Compound	Symmetry	Case	Functional	Remark	Result
cubic CsBiF6	Fm-3m	-	r²SCAN+rVV10	-	formation energy -2.4 eV per atom
BaPb3-type YAl3	-	(02-21) facet	DFT-PBEsol	-	work function 3.9 eV
trigonal Ti2SnO6	P-31m	-	DFT (r2SCAN)	-	depth of the self-trapped hole's level 1.51 eV; hole self-trapping energy 0.49 eV
triclinic Zn2Ta2O7	P-1	-	DFT (r2SCAN)	-	formation energy -2.6 eV per atom
monoclinic CuNi2O4	C2/m	-	DFT (r2SCAN)	-	magnetic moment 0.1 μB per atom
tetragonal AgAlGeSe4	I-4	(001) facet	the study of adsorption in HSE06+D4 (starting from r²SCAN+rVV10's structures)	-	adsorption energy of O by HSE06+D4 1.40 eV; adsorption energy of S by HSE06+D4 0.91 eV; adsorption energy of O less that of S by HSE06+D4 0.492 eV
orthorhombic BaCu3Ga2	Cmcm	(110) facet	DFT (r2SCAN)	on the Cu side of (110), N next to Cu, H to Ba and Cu	barrier to splitting adsorbed NH3 in r2SCAN 0.89 eV; barrier to splitting gaseous NH3 in r2SCAN 0.22 eV; transition-state energy for splitting NH3 in r2SCAN 0.222 eV
monoclinic BiScSe3	P2_1/m	-	DFT (r2SCAN)	-	formation energy -1.2 eV per atom